First-principles data

CSi₇ (Cm, #8), P on the C site (PC) (site 2 of 2), 1 in 4; DFT-HSE06; DOS near EF (about ±0.4 eV): 0.077 states/eV per atom
W7Ag (Cmmm), (010) surface, 11.1 Å film; DFT (LDA) (remark: doubtful: it includes the strain energy of another functional's geometry); specific surface energy: 3.33 J m⁻²
Sr2SnO4 (P42/ncm); DFT-HSE06 (remark: doubtful: it includes the strain energy of another functional's geometry); formation energy: -2.44 eV per atom
Ir₂SbY₅ (Fmmm, #69), neutral Ir antisite on the Sb site (IrSb), 32-atom cell; DFT-PBEsol; DOS near EF (about ±0.4 eV): 0.855 states/eV per atom
AlGa₂Ru₃, (010) surface slab, about 13 Å thick ({110} on the underlying cubic axes), with Si for the outermost Ga; DFT-HSE06; electron work function: 4.73 eV
MoSi2-type Al₂Os; DFT-HSE06; calculated direct band gap: 2.105 eV
CuPtZr₄(100) (I422, #97), 6.6 Å film; EAM (force field); specific surface energy: 1.79 J m⁻²
BiFeO₄ (Cmmm, #65), neutral Fe vacancy (VFe), 24-atom cell, from the pure elements; DFT-PBEsol; defect formation energy: 5.32 eV
Ta2NbMoSe8 (P-6m2); DFT-HSE06 (remark: doubtful: it includes the strain energy of another functional's geometry); formation energy: -0.88 eV per atom
ordered Sn₃Te₁.₅Se₀.₅S₂ (P1, #1); DFT-PBEsol; formation energy: -0.33 eV per atom
O₃PtSr (R3̄, #148); SevenNet-0 (machine-learned potential); Hill-averaged shear modulus GH: 14.22 GPa; VRH Young's modulus: 40.82 GPa; C11: 142.6 GPa; C12: 137.3 GPa; C13: 70.61 GPa; C33: 131.1 GPa
GeSi₃TaW (P4mm, #99), neutral Si vacancy (VSi) (next to 1 Ge, 4 Si, 1 Ta and 4 W), 24-atom cell, from the pure elements; optB88-vdW (remark: doubtful: it includes the strain energy of another functional's geometry); defect formation energy: 2.52 eV